Relaxed structures from a DFT study of a Si dangling bond (backed by three C) near the interface of SiO2 on the polar faces of 4H-SiC

They can include metastable forms and reference structures, such as a clean host or a free molecule. Learned potentials proposed many of the starting structures, and made any amorphous part.

A reaction's end (C91FH7O63Si120), relaxed in r2SCAN:
282
Lattice="11.0972 0 0 -0.4268 11.089 0 -0.8096 0.6209 25.9901" pbc="T T T"
C 4.062 4.632 0.495
C 4.935 1.631 0.644
C 3.171 7.623 0.621
C 7.962 1.038 0.734
C 0.974 5.298 0.724
C 6.159 6.86 0.695
C 8.276 9.026 0.695
C 10.852 0.11 0.757
C 1.888 2.38 0.756
C 10.015 3.048 0.78
C 7.035 3.887 0.774
C 9.186 6.064 0.81
C 0.185 8.287 0.799
C 5.306 9.814 0.779
C 2.32 10.558 0.754
Si 3.629 2.896 1.228
Si 2.757 5.85 1.165
Si 6.598 2.173 1.345
Si 5.739 5.127 1.288
Si 7.856 7.319 1.346
Si 4.879 8.082 1.327
Si 1.898 8.816 1.338
Si 7.035 10.319 1.268
Si 1.461 0.659 1.375
Si 0.608 3.576 1.38
Si 8.74 4.315 1.386
Si -0.223 6.583 1.431
Si 9.984 9.497 1.371
Si 4.036 11.04 1.358
Si 9.635 1.362 1.491
C 2.755 5.842 3.123
C 6.599 2.15 3.234
C 3.624 2.897 3.159
C 5.732 5.11 3.191
C 7.88 7.318 3.231
C 4.882 8.07 3.214
C 1.909 8.804 3.229
C 7.038 10.31 3.19
C 4.039 11.035 3.239
C 1.472 0.667 3.257
C 9.606 1.387 3.328
C 0.622 3.608 3.26
C 8.74 4.355 3.26
C -0.217 6.57 3.286
C 10.004 9.52 3.255
Si 5.314 3.386 3.841
Si 2.345 4.125 3.818
Si 4.453 6.339 3.821
Si 1.501 7.071 3.848
Si 6.596 8.57 3.834
Si 6.175 0.429 3.86
Si 3.189 1.178 3.853
Si 0.214 1.895 3.919
Si 8.303 2.632 3.889
Si 10.449 4.843 3.89
Si 7.442 5.593 3.852
Si 9.586 7.803 3.886
Si 3.611 9.305 3.862
Si 0.623 10.025 3.877
Si 8.731 10.75 3.896
C 5.319 3.381 5.744
C 2.348 4.125 5.734
C 7.449 5.596 5.747
C 4.461 6.342 5.73
C 1.499 7.073 5.748
C 6.597 8.566 5.737
C 6.177 0.419 5.755
C 3.19 1.173 5.758
C 0.207 1.898 5.795
C 8.304 2.634 5.771
C 10.449 4.85 5.771
C 9.591 7.808 5.771
C 3.614 9.303 5.758
C 0.628 10.03 5.774
C 8.731 10.757 5.779
Si 1.488 0.67 6.405
Si 9.585 1.398 6.391
Si 6.594 2.141 6.382
Si 3.618 2.894 6.387
Si 0.645 3.63 6.386
Si 8.735 4.363 6.379
Si 5.738 5.11 6.365
Si 2.768 5.844 6.382
Si -0.21 6.579 6.375
Si 7.872 7.327 6.367
Si 4.892 8.067 6.371
Si 1.914 8.799 6.388
Si 10.016 9.534 6.4
Si 7.023 10.28 6.397
Si 4.043 11.027 6.389
C 7.872 7.334 8.246
C 1.486 0.674 8.297
C 9.585 1.398 8.265
C 6.593 2.135 8.266
C 3.62 2.888 8.287
C 0.65 3.632 8.266
C 8.742 4.364 8.257
C 5.739 5.113 8.253
C 2.766 5.844 8.285
C -0.205 6.586 8.256
C 4.896 8.066 8.269
C 1.915 8.8 8.282
C 10.018 9.54 8.286
C 7.024 10.284 8.29
C 4.042 11.024 8.287
Si 9.172 6.116 8.844
Si 7.883 0.924 8.925
Si 4.894 1.656 8.938
Si 1.915 2.406 8.935
Si 10.045 3.114 8.871
Si 7.012 3.865 8.86
Si 4.044 4.61 8.918
Si 1.058 5.347 8.919
Si 6.175 6.834 8.898
Si 3.199 7.569 8.914
Si 0.205 8.307 8.904
Si 8.304 9.049 8.912
Si 5.319 9.789 8.922
Si 2.339 10.527 8.917
Si -0.658 11.273 8.917
C 10.06 3.103 10.731
C 7.014 3.861 10.716
C 9.173 6.128 10.699
C 7.886 0.931 10.836
C 1.911 2.417 10.84
C 4.052 4.608 10.829
C 1.058 5.347 10.838
C 6.177 6.834 10.796
C 3.203 7.571 10.828
C 0.202 8.305 10.798
C 8.304 9.05 10.808
C 5.32 9.79 10.825
C 2.336 10.529 10.815
C -0.663 11.282 10.808
C 4.893 1.654 10.857
Si 8.764 4.366 11.182
Si 1.474 0.684 11.422
Si 5.787 5.095 11.407
Si 2.779 5.837 11.433
Si -0.251 6.572 11.409
Si 7.892 7.305 11.416
Si 1.905 8.804 11.405
Si 10.017 9.556 11.41
Si 7.031 10.289 11.45
Si 9.592 1.437 11.477
Si 6.614 2.175 11.466
Si 3.613 2.891 11.497
Si 0.601 3.625 11.507
Si 4.918 8.069 11.467
Si 4.037 11.008 11.476
C 8.832 4.379 12.905
C 1.483 0.672 13.277
C 5.822 5.084 13.276
C -0.263 6.566 13.342
C 7.914 7.274 13.312
C 1.896 8.791 13.339
C 10.018 9.573 13.28
C 7.029 10.29 13.336
C 6.62 2.192 13.39
C 3.606 2.904 13.431
C 0.578 3.627 13.448
C 2.804 5.847 13.393
C 4.934 8.069 13.405
C 4.031 10.989 13.39
C 9.587 1.464 13.452
Si 1.455 7.05 13.662
Si 7.65 5.419 13.839
Si 8.352 2.908 13.911
Si 4.6 6.317 13.936
Si 9.604 7.839 13.877
Si 0.608 10.057 13.904
Si 6.179 0.446 13.961
Si 3.172 1.146 13.963
Si 0.231 1.884 14.014
Si 5.345 3.423 13.987
Si 2.28 4.132 14.041
Si 6.679 8.538 13.976
Si 3.598 9.244 14.037
Si 8.732 10.799 13.95
Si 10.249 4.821 14.161
C 8.539 4.344 15.213
O 9.545 7.981 15.506
O 0.682 10.204 15.547
O 6.043 0.444 15.572
O 2.966 1.022 15.594
O 5.394 3.66 15.628
F -0.083 5.265 15.582
O 4.864 6.235 15.556
O 6.984 8.581 15.611
O 8.73 10.538 15.583
O 0.436 1.649 15.674
O 2.277 4.293 15.667
O 3.357 9.041 15.657
Si 1.543 0.544 16.234
Si 8.478 9.029 16.155
H 8.412 4.349 16.291
Si 5.183 4.983 16.551
O 2.291 6.799 16.709
Si 2.377 5.182 17.016
Si 3.012 8.243 17.042
Si 6.185 0.721 17.141
H 10.387 1.747 17.111
O 7.418 1.742 17.338
O 3.884 4.844 17.509
O 4.851 1.435 17.733
O 6.309 5.272 17.671
O 8.719 8.971 17.726
O 4.435 8.097 17.797
O 5.99 10.347 17.816
O 1.235 11.473 17.832
O 9.991 1.496 17.957
O 2.014 9.037 18.043
O 1.481 4.684 18.271
Si 8.584 2.128 18.39
O 8.715 3.747 18.535
Si 5.501 9.012 18.604
O 8.913 6.478 18.704
Si 8.338 7.977 18.941
Si 1.437 10.273 18.932
O 6.719 8.029 19.006
Si 4.512 2.216 19.115
O 2.959 2.658 19.174
Si 5.877 5.026 19.261
O 5.465 3.468 19.388
Si 8.687 5.065 19.482
Si 1.866 3.77 19.577
O 0.012 9.978 19.623
O 8.135 1.423 19.779
H 4.852 5.931 19.765
O 4.809 9.536 19.954
O 0.517 3.05 20.12
O 7.22 5.193 20.154
O 2.46 10.6 20.168
O 4.866 1.162 20.281
O 8.971 8.587 20.288
O 9.792 4.885 20.642
Si 4.017 10.743 20.656
O 2.433 4.683 20.824
Si 10.05 9.672 20.808
Si 8.665 1.163 21.276
Si -0.511 3.611 21.256
O 9.242 10.978 21.318
O 9.543 2.469 21.694
O 1.056 6.703 21.741
Si 1.663 5.25 22.142
O -0.253 9.011 22.057
O 7.346 0.944 22.215
O 4.522 10.657 22.198
O 0.431 4.207 22.458
Si 0.194 7.633 22.747
Si 5.616 11.514 23.054
O 9.972 6.785 23.199
O 2.547 5.5 23.478
O 5.207 1.55 23.827
O 1.146 7.921 24.034
O 8.836 4.458 24.099
O 4.123 3.696 24.223
O 9.763 2.029 24.308
O 5.084 5.988 24.306
O 3.938 8.18 24.265
O 6.683 8.239 24.278
O 2.392 10.119 24.331
O 8.708 10.374 24.33
O 6.156 10.64 24.29
O 0 11.233 24.33
O 2.615 1.589 24.369
Si 9.596 5.873 24.47
Si 3.682 5.173 24.593
Si 4.075 2.2 24.749
Si 5.323 7.51 24.817
Si 2.443 8.561 24.759
Si 7.315 9.668 24.83
Si 1.499 11.319 24.902
Si 9.633 11.624 24.882
Si 8.798 3.119 25.042
O 7.445 2.138 25.324
O -0.086 5.661 25.284
O 8.558 6.764 25.352
H 0.997 3.012 25.651
H 6.256 4.495 25.669
H -0.644 8.86 25.693
H 4.466 10.447 25.676

A reaction's end (C91FH7O63Si120), relaxed in HSE06:
282
Lattice="11.0972 0 0 -0.4268 11.089 0 -0.8096 0.6209 25.9901" pbc="T T T"
C 4.06 4.632 0.508
C 3.168 7.624 0.636
C 7.966 1.046 0.746
C 4.938 1.631 0.659
C 0.972 5.298 0.735
C 6.156 6.862 0.713
C 8.273 9.032 0.711
C 10.853 0.114 0.78
C 1.889 2.38 0.775
C 10.016 3.05 0.804
C 7.035 3.89 0.791
C 9.187 6.067 0.816
C 0.184 8.289 0.817
C 5.308 9.816 0.793
C 2.32 10.56 0.774
Si 3.631 2.897 1.242
Si 2.754 5.85 1.18
Si 5.737 5.128 1.301
Si 4.877 8.085 1.341
Si 7.036 10.327 1.285
Si 1.462 0.661 1.394
Si 6.599 2.175 1.364
Si 0.609 3.578 1.399
Si 8.74 4.319 1.402
Si -0.224 6.584 1.448
Si 7.855 7.321 1.357
Si 1.897 8.818 1.355
Si 9.982 9.5 1.387
Si 4.037 11.042 1.373
Si 9.636 1.365 1.512
C 2.755 5.843 3.133
C 6.598 2.152 3.248
C 3.625 2.898 3.17
C 5.731 5.111 3.202
C 7.88 7.319 3.24
C 4.881 8.072 3.225
C 1.909 8.805 3.242
C 7.038 10.313 3.202
C 1.472 0.668 3.272
C 9.606 1.388 3.345
C 0.623 3.609 3.275
C 8.74 4.358 3.273
C -0.217 6.572 3.3
C 10.003 9.521 3.268
C 4.039 11.036 3.251
Si 2.346 4.126 3.828
Si 4.452 6.341 3.83
Si 6.596 8.572 3.841
Si 6.175 0.43 3.87
Si 3.189 1.179 3.863
Si 0.215 1.896 3.931
Si 8.303 2.634 3.899
Si 5.314 3.388 3.851
Si 10.449 4.844 3.901
Si 7.441 5.595 3.861
Si 1.502 7.072 3.858
Si 9.585 7.804 3.895
Si 3.611 9.307 3.871
Si 0.622 10.026 3.887
Si 8.73 10.751 3.908
C 2.349 4.126 5.739
C 4.46 6.343 5.734
C 6.597 8.567 5.741
C 6.176 0.419 5.761
C 3.19 1.174 5.764
C 0.207 1.899 5.803
C 8.303 2.634 5.778
C 5.318 3.382 5.75
C 10.449 4.851 5.777
C 7.448 5.597 5.751
C 1.5 7.074 5.753
C 9.591 7.808 5.777
C 3.614 9.305 5.764
C 0.627 10.03 5.781
C 8.73 10.757 5.786
Si 1.488 0.67 6.409
Si 9.585 1.398 6.393
Si 6.593 2.142 6.385
Si 3.618 2.894 6.39
Si 0.646 3.63 6.388
Si 8.734 4.363 6.381
Si 5.737 5.111 6.367
Si 2.769 5.844 6.386
Si -0.21 6.579 6.376
Si 7.871 7.328 6.368
Si 4.892 8.067 6.373
Si 1.914 8.799 6.391
Si 10.016 9.533 6.404
Si 7.022 10.28 6.401
Si 4.043 11.027 6.393
C 7.871 7.335 8.243
C 1.486 0.674 8.298
C 9.584 1.397 8.263
C 6.591 2.134 8.266
C 3.619 2.888 8.287
C 0.651 3.632 8.265
C 8.742 4.363 8.256
C 5.738 5.113 8.251
C 2.766 5.843 8.285
C -0.204 6.585 8.254
C 4.896 8.066 8.268
C 1.915 8.8 8.282
C 10.018 9.54 8.286
C 7.023 10.284 8.29
C 4.042 11.024 8.287
Si 9.171 6.117 8.836
Si 7.883 0.924 8.922
Si 4.893 1.656 8.937
Si 1.914 2.406 8.933
Si 10.046 3.112 8.864
Si 7.011 3.864 8.854
Si 4.044 4.609 8.915
Si 1.058 5.347 8.916
Si 6.174 6.834 8.893
Si 3.199 7.569 8.911
Si 0.204 8.306 8.9
Si 8.303 9.049 8.908
Si 5.318 9.788 8.92
Si 2.339 10.527 8.915
Si -0.659 11.273 8.913
C 10.062 3.099 10.721
C 7.012 3.858 10.706
C 9.172 6.128 10.686
C 7.886 0.93 10.829
C 1.91 2.417 10.834
C 4.052 4.606 10.821
C 1.057 5.346 10.83
C 6.176 6.834 10.788
C 3.203 7.569 10.822
C 0.202 8.303 10.79
C 8.303 9.048 10.8
C 5.319 9.788 10.82
C 2.335 10.528 10.81
C -0.664 11.281 10.801
C 4.892 1.653 10.852
Si 8.764 4.364 11.16
Si 1.473 0.684 11.411
Si 5.787 5.094 11.394
Si 2.779 5.835 11.423
Si -0.254 6.569 11.396
Si 7.891 7.302 11.403
Si 1.905 8.804 11.394
Si 10.016 9.554 11.396
Si 7.03 10.288 11.44
Si 9.592 1.436 11.469
Si 6.613 2.174 11.456
Si 3.612 2.89 11.49
Si 0.599 3.624 11.499
Si 4.918 8.067 11.459
Si 4.037 11.006 11.471
C 8.836 4.377 12.88
C 1.481 0.671 13.264
C 5.825 5.082 13.26
C -0.265 6.562 13.322
C 7.913 7.269 13.294
C 1.894 8.787 13.324
C 10.018 9.571 13.263
C 7.028 10.289 13.324
C 9.585 1.462 13.437
C 6.622 2.19 13.375
C 3.605 2.904 13.422
C 0.575 3.625 13.436
C 2.805 5.846 13.378
C 4.934 8.067 13.393
C 4.03 10.985 13.385
Si 1.452 7.046 13.633
Si 7.652 5.415 13.814
Si 8.353 2.907 13.884
Si 4.601 6.313 13.92
Si 9.603 7.836 13.855
Si 0.607 10.055 13.886
Si 8.732 10.793 13.933
Si 6.18 0.446 13.952
Si 3.168 1.145 13.951
Si 0.229 1.88 14
Si 5.347 3.423 13.969
Si 2.278 4.133 14.029
Si 6.682 8.535 13.957
Si 3.595 9.238 14.027
Si 10.246 4.817 14.139
C 8.543 4.341 15.18
O 4.865 6.226 15.538
O 9.548 7.975 15.48
O 0.679 10.201 15.525
O 6.054 0.454 15.562
O 2.956 1.018 15.579
O 5.402 3.661 15.606
F -0.092 5.267 15.554
O 6.991 8.574 15.587
O 3.348 9.024 15.642
O 8.732 10.526 15.562
O 0.429 1.64 15.658
O 2.272 4.306 15.652
Si 8.482 9.017 16.13
Si 1.535 0.536 16.215
H 8.417 4.345 16.256
Si 5.186 4.976 16.532
O 2.3 6.795 16.715
Si 2.385 5.181 17.007
Si 3.009 8.242 17.036
Si 6.185 0.728 17.133
H 10.389 1.764 17.096
O 7.425 1.732 17.343
O 3.89 4.831 17.488
O 4.856 1.455 17.719
O 6.305 5.26 17.656
O 8.719 8.95 17.699
O 4.429 8.115 17.795
O 5.972 10.356 17.812
O 1.228 11.459 17.812
O 9.997 1.521 17.944
O 2.005 9.032 18.031
O 1.496 4.686 18.267
Si 8.589 2.134 18.387
O 8.701 3.752 18.525
Si 5.499 9.021 18.603
O 8.907 6.475 18.711
Si 8.336 7.976 18.927
Si 1.438 10.269 18.92
O 6.72 8.042 18.995
Si 4.509 2.22 19.105
O 2.957 2.658 19.176
Si 5.867 5.025 19.243
O 5.452 3.473 19.39
Si 8.674 5.061 19.481
Si 1.871 3.776 19.574
O 0.022 9.981 19.631
H 4.843 5.937 19.738
O 8.16 1.432 19.781
O 4.82 9.537 19.961
O 0.52 3.063 20.111
O 7.205 5.194 20.141
O 2.47 10.596 20.146
O 4.867 1.159 20.258
O 8.976 8.593 20.264
O 9.77 4.863 20.644
Si 4.02 10.746 20.646
O 2.437 4.685 20.822
Si 10.052 9.664 20.804
Si 8.677 1.158 21.277
Si -0.507 3.605 21.252
O 9.239 10.964 21.318
O 9.569 2.449 21.703
O 1.062 6.696 21.755
Si 1.669 5.241 22.144
O -0.262 8.989 22.051
O 7.351 0.948 22.207
O 4.522 10.679 22.189
O 0.436 4.202 22.448
Si 0.197 7.625 22.756
Si 5.621 11.522 23.049
O 9.983 6.775 23.222
O 2.55 5.478 23.483
O 5.215 1.552 23.836
O 1.151 7.923 24.037
O 8.836 4.458 24.131
O 4.136 3.696 24.246
O 9.754 2.029 24.334
O 5.077 5.995 24.323
O 3.935 8.186 24.287
O 6.679 8.243 24.307
O 6.163 10.642 24.279
O 2.626 1.587 24.389
O 2.382 10.12 24.352
O 8.711 10.378 24.36
O 0 11.248 24.356
Si 9.598 5.871 24.494
Si 3.683 5.17 24.605
Si 4.085 2.199 24.762
Si 5.317 7.515 24.836
Si 2.439 8.565 24.775
Si 7.312 9.676 24.845
Si 1.5 11.325 24.922
Si 9.632 11.629 24.907
Si 8.798 3.119 25.07
O -0.091 5.665 25.314
O 7.447 2.142 25.36
O 8.563 6.761 25.375
H 0.997 3.01 25.671
H 6.255 4.497 25.687
H -0.644 8.864 25.713
H 4.471 10.45 25.691
